Calculated properties

formula & symmetry & system & functional & calculated direct gap E_g,dir [eV] \\
\hline
COS & R3m & at 8 GPa & DD-r2SCANH & 6.593 \\